Simulation summary

Task: estimate the PBE result for Zn incorporated on the Li sublattice (Zn_Li) in ScLiSn [F4̄3m] (on 1 of 8 sublattice sites).
Answer: a-axis length 6.331 angstrom, average nearest-neighbor distance at the 8-coordinate dopant site 2.775 angstrom and volume change per atom 0.138 %

Task: estimate the r²SCAN result for Pb₂GeSiO₈ [C2/m] (remark: doubtful).
Answer: crystal density 7.958 g/cc and a-axis length 9.285 angstrom